DFT results

When ZnGe2O5 [Cmcm] (constrained to the ZnSn2O5 lattice) is calculated with PBEsol, the average nearest-neighbor distance ⟨dNN⟩ is 2.000 Å and the mean distance between the germanium site and the 6 closest atoms is 2.041 Å.
When an isolated sheet of MoSe2 is calculated with PBE, the average nearest-neighbor distance ⟨dNN⟩ is 2.548 Å, the thickness d from the bottommost to the topmost atom is 3.744 Å, the cell parameter a is 3.281 Å, the length of lattice vector b is 5.967 Å and the mean distance between the selenium site and the 3 closest atoms is 2.575 Å.
We ran PBE on NiAs-type CrTe (strained +1.8% in shear between [1-100] and [0001]) and found that its average nearest-neighbor distance ⟨dNN⟩ is 2.826 Å, its minimum first-shell distance around Te is 2.823 Å and its longest Te–X distance (X = first-shell neighbor) is 2.870 Å.
When ordered Si0.5Ge0.5 [Cm] (biaxially strained by +3.6% in the (001) plane, cell otherwise fixed) is calculated with PBEsol, the average nearest-neighbor distance ⟨dNN⟩ is 2.439 Å, the minimum first-shell distance around Ge is 2.429 Å and the longest Ge–X distance (X = first-shell neighbor) is 2.529 Å.
We ran PBEsol on vacancy-ordered double perovskite Rb2SnBr6 (constrained to the Cs2SnBr6 lattice) and found that its average nearest-neighbor distance ⟨dNN⟩ is 2.890 Å and its mean distance between the rubidium site and the 12 closest atoms is 3.822 Å.
When CoAuIn2 [Cmmm] (biaxially strained by +3% in the (100) plane, cell otherwise fixed) is calculated with PBE, the average nearest-neighbor distance ⟨dNN⟩ is 2.791 Å, the minimum first-shell distance around Au is 2.769 Å and the longest Au–X distance (X = first-shell neighbor) is 2.938 Å.
We ran PBEsol on NbNO5 [P4/nmm] (remark: doubtful) and found that its average nearest-neighbor distance ⟨dNN⟩ is 1.501 Å and its unit cell dimension c is 3.916 Å.
We ran PBEsol on forsterite (Mg2SiO4) [Pnma] (-4.5% uniaxial strain along [100], other dimensions held) and found that its average nearest-neighbor distance ⟨dNN⟩ is 1.747 Å, its minimum first-shell distance around Mg is 1.983 Å and its longest Mg–X distance (X = first-shell neighbor) is 2.180 Å.
We ran PBEsol on CaScBiTe2Se2 [P2/m] (constrained to the CaYScTe2Se2 lattice) and found that its average nearest-neighbor distance ⟨dNN⟩ is 2.795 Å and its mean distance between the bismuth site and the 6 closest atoms is 2.973 Å.
We ran PBE on InGa2AlP4 [Pm] (+2% uniaxial strain along [001], other dimensions held) and found that its average nearest-neighbor distance ⟨dNN⟩ is 2.416 Å, its minimum first-shell distance around Ga is 2.373 Å and its longest Ga–X distance (X = first-shell neighbor) is 2.453 Å.
We ran PBEsol on Au4CoIn2Sn [Pmm2] (constrained to the Au4AgIn2Sn lattice) and found that its average nearest-neighbor distance ⟨dNN⟩ is 2.760 Å and its mean distance between the cobalt site and the 7 closest atoms is 2.801 Å.
When an isolated sheet of Sn3C5 is calculated with PBE, the average nearest-neighbor distance ⟨dNN⟩ is 1.718 Å, the thickness d from the bottommost to the topmost atom is 3.817 Å, the cell parameter a is 3.414 Å, the length of lattice vector b is 5.984 Å and the average distance from the Sn site to its first coordination shell is 2.195 Å.